Simulation summary

[rev-vdW-DF2] BrI2NbO (space group C2/m, monoclinic): cell volume per atom = 29.1 Å³ per atom